With DFT (LDA), we obtain for Ta7Nb7V7C12P2 in P1 (middle pair) a density of states within about 0.4 eV of the Fermi energy of 0.539 states/eV per atom. Calculations on the point defect Heᵢ⁰ in TaBi₆O₁₂ in R3̄, #148 (38-site supercell) with DFT-HSE06 (remark: doubtful: the cells may differ in a second way, such as a distortion that only some of them made, so their differences needn't come from the stated change) yield a density of states within about 0.4 eV of the Fermi energy of 0.001 states/eV per atom. Calculations on a neutral H interstitial in TiTaRuAl5 in P4/mmm (32-atom cell) with DFT-HSE06 yield a density of states within about 0.4 eV of the Fermi energy of 0.431 states/eV per atom. Calculations on the point defect Sᵢ⁰ in Ti₂S₃ in P3̄1c, #163 (40-site supercell) with BEEF-vdW yield a density of states within about 0.4 eV of the Fermi energy of 0.559 states/eV per atom. Calculations on Ba2MgAu in R3m with HISS yield a density of states within about 0.4 eV of the Fermi energy of 0.806 states/eV per atom. Calculations on TiMo₅N₆ in I4/mmm, #139 with vdW-DF-C09 yield a density of states within about 0.4 eV of the Fermi energy of 0.350 states/eV per atom. With vdW-DF2, we obtain for the point defect Zn_Ga in NiGaF₆ in R3̄, #148 (1 out of 4) a density of states within about 0.4 eV of the Fermi energy of 0.221 states/eV per atom, a spin polarization near the Fermi level of 96.33 %, a net spin magnetisation per cell of 3 μ_B and a maximum local spin moment of 0.780 μ_B. Calculations on the point defect Pt_Pd (site 3 of 4) in keithconnite (Pd₂₀Te₇) (1 out of 20) with r²SCAN+rVV10 yield a density of states within about 0.4 eV of the Fermi energy of 0.431 states/eV per atom. Calculations on TaW₂Mo in Immm, #71 with N12 yield a density of states within about 0.4 eV of the Fermi energy of 0.450 states/eV per atom. With r²SCAN+D3(BJ)-ATM, we obtain for SrCuSi3 in I4mm a density of states within about 0.4 eV of the Fermi energy of 0.197 states/eV per atom. With DFT-r2SCAN, we obtain for NbMo₅ in C2/m, #12 a density of states within about 0.4 eV of the Fermi energy of 0.546 states/eV per atom. Calculations on Fe₄Co₃Ni in Pmmm, #47 with N12 yield a density of states within about 0.4 eV of the Fermi energy of 1.103 states/eV per atom, a spin polarization near the Fermi level of -74.78 % and a maximum local spin moment of 2.682 μ_B. Calculations on Y₈Ru in P6̄2m, #189 with SCAN+rVV10 yield a density of states within about 0.4 eV of the Fermi energy of 1.244 states/eV per atom. Calculations on LuB₁₂ in Fm3̄m, #225 with mBEEF yield a density of states within about 0.4 eV of the Fermi energy of 0.072 states/eV per atom. With DFT-r2SCAN, we obtain for the point defect V_Se⁰ (site 9 of 9) in ordered PtS₀.₂Se₁.₈ in P3m1, #156 (60-site supercell) a density of states within about 0.4 eV of the Fermi energy of 0.212 states/eV per atom. With DFT (LDA), we obtain for the point defect V_La⁰ (14-fold site) in La₃Pd in Cmcm, #63 (24-site supercell) a density of states within about 0.4 eV of the Fermi energy of 1.394 states/eV per atom. Calculations on the point defect Pb_Sn in D019 Ti₃Sn in P6₃/mmc, #194 (25% Pb doping) with WC yield a density of states within about 0.4 eV of the Fermi energy of 1.275 states/eV per atom. Calculations on Ge substituting for Ni (6-fold site) in GdNi7O12 in Im-3 (1 in 14) with BEEF-vdW yield a density of states within about 0.4 eV of the Fermi energy of 0.570 states/eV per atom, a spin polarization near the Fermi level of -17.96 %, a net spin magnetisation per cell of 20.63 μ_B and a maximum local spin moment of 6.748 μ_B. With DFT-PBEsol, we obtain for TlCuTiTe3 in P-1 a density of states within about 0.4 eV of the Fermi energy of 0.383 states/eV per atom. With optB88-vdW, we obtain for Nb₄Pd₃Pt₉ in Cm, #8 a density of states within about 0.4 eV of the Fermi energy of 0.584 states/eV per atom. Calculations on the point defect P_C in Sc₅C in R3̄m, #166 (1 out of 4) with TM yield a density of states within about 0.4 eV of the Fermi energy of 1.335 states/eV per atom. With DFT-PBEsol, we obtain for the point defect Ga_Ge (5-fold site) in Ca₂Ir₄ZnGe₃ in C222, #21 (1 out of 9) a density of states within about 0.4 eV of the Fermi energy of 0.368 states/eV per atom. Calculations on the point defect P_Se (site 1 of 4) in 4H-NbSe₂ in P6̄m2, #187 (1 out of 24) with rev-vdW-DF2 yield a density of states within about 0.4 eV of the Fermi energy of 0.735 states/eV per atom. With DFT-PBEsol, we obtain for IrPd3Ni4Si8 in Cm a density of states within about 0.4 eV of the Fermi energy of 0.291 states/eV per atom. With DFT-r2SCAN, we obtain for the point defect Pd_Sc⁰ (12-fold site) in Sc₅Pd₂Au in I4/mcm, #140 (32-site supercell) a density of states within about 0.4 eV of the Fermi energy of 0.965 states/eV per atom. With DFT-HSE06, we obtain for the point defect Zr_V (site 3 of 5) in V₉Mo₂ in C2/m, #12 (3.7% Zr doping) a density of states within about 0.4 eV of the Fermi energy of 0.917 states/eV per atom. Calculations on ordered Ti₅Si₀.₅Ge₀.₅ in C2/m, #12 with SCAN+rVV10 yield a density of states within about 0.4 eV of the Fermi energy of 1.168 states/eV per atom. With HLE17, we obtain for the point defect V_Fe⁰ in Cr₂FeGaN in P4/mmm, #123 (30-site supercell) a density of states within about 0.4 eV of the Fermi energy of 0.588 states/eV per atom, a spin polarization near the Fermi level of 7.21 %, a net spin magnetisation per cell of 53.8 μ_B and a maximum local spin moment of 3.593 μ_B. With HSE12s, we obtain for the point defect V_Rh⁰ in PdRh₂S₄ in I4₁/amd, #141 (28-site supercell) a density of states within about 0.4 eV of the Fermi energy of 0.407 states/eV per atom. With DFT-PBEsol, we obtain for Ta₅W₆Mo in Immm, #71 a density of states within about 0.4 eV of the Fermi energy of 0.583 states/eV per atom. Calculations on Hf₃AlN in Cmcm, #63 with MS0 yield a density of states within about 0.4 eV of the Fermi energy of 0.493 states/eV per atom. Calculations on a neutral Y vacancy (site 2 of 3) in La3Y5S8 in R-3m (32-atom cell) with r²SCAN+SOC yield a density of states within about 0.4 eV of the Fermi energy of 0.417 states/eV per atom.